Compound; Symmetry; System; Theory; Surface energy [J/m²]
(101̄0) Nb₂Mn₃Al surface; P6₃/mmc; -; DFT (r2SCAN); 2.31
(123̄) V₈MoGe surface; P2/m; -; DFT (r2SCAN); 2.48
chromium disulfide (CrS₂); I4̄2d; (213) facet; r²SCAN+rVV10; 0.19
(131) HfTi₅C₆ surface; C2/m; -; DFT (r2SCAN); 1.78
Mg3SbN; Pm-3m; (210) surface; DFT (r2SCAN); 1.11
MnSnO4; I41md; (100) surface; r²SCAN+U; 1.10
(101̄) MgAl₂Se₄ surface; Pm; -; DFT (r2SCAN); 0.40
scandium(III) sulfide (Sc₂S₃); Fddd; (001) facet; r²SCAN+rVV10; 0.73
CdSnAs2; Pna21; (120) surface; r²SCAN+rVV10; 0.61
(210) LiCaAs surface; Pnma; -; DFT (r2SCAN); 0.79
SrBeI4; I41/a; (101) surface; DFT (r2SCAN); 0.12
pentahydrite (MgSO₄·5H₂O); -; (011̄) facet; r²SCAN+rVV10; 0.35